According to PET-MAD-S 1.6+D3(BJ) (machine-learned potential), TeAsCl [P3m1] has a lowest optical-branch frequency at the BZ center (negative for an imaginary mode) of 83.12 cm⁻¹. At the r²SCAN+rVV10 level, tetragonal MoAg2Te4 [I-42m, No. 121] shows a lowest optical-branch frequency at the BZ center (negative for an imaginary mode) of 41.20 cm⁻¹. According to DFT (PBEsol), rhombohedral ZrTaSn2O6 [R3m, No. 160] has a lowest optical-branch frequency at the BZ center (negative for an imaginary mode) of -55.69 cm⁻¹. At the PET-MAD-S 1.6 (machine-learned potential) level, tetragonal HgCd3S3Se [P4/mmm, No. 123] shows a lowest optical-branch frequency at the BZ center (negative for an imaginary mode) of 44.61 cm⁻¹.